Fe3As (0001) [P63/mmc], 6.3 Å slab
functional: BEEF-vdW
work function: 4.68 eV

SrPd2Al (11-20) [R-3m], 8.7 Å slab
functional: optB88-vdW
work function: 3.72 eV